SrP₂ [P2₁/c] by DFT-r2SCAN => rigidity modulus 27 GPa, Young's modulus of elasticity 67 GPa
chalcopyrite LiInTe₂ [I4̄2d] by DFT-r2SCAN => theoretical band gap 1.91 eV [experiment: band gap = 1.5 eV (tetragonal, direct)]
Y₂Te₅ [Cmcm] by DFT-HSE06 => magnetic moment per atom 0.00 Bohr magnetons per atom
Ba₂Ga₃Ge [Fmmm] by DFT-r2SCAN => theoretical band gap 0.00 eV
Ba₂LaCu₂TaO₈ [P4/mmm] by DFT-r2SCAN => magnetic moment per atom 0.00 Bohr magnetons per atom
In₂₈Ga₃SbO₄₈ (1̄11) [P1̄] by DFT-r2SCAN => surface energy 0.93 J/m2
Sc2MgN [P63/mmc], (0001) surface by RPBE => adsorption energy of CO calculated with the RPBE functional -2.43 eV
GaZr₄Se₈ [R3̄m] by DFT-r2SCAN => average surface energy of the equilibrium crystal shape 0.16 J/m2, area fraction of the dominant facet family in the Wulff shape 75 %, flatness of the Wulff polyhedron 5.99, elongation ratio of the Wulff shape 1, energy of formation of a 5 nm nanocrystal -1.361 eV atom⁻¹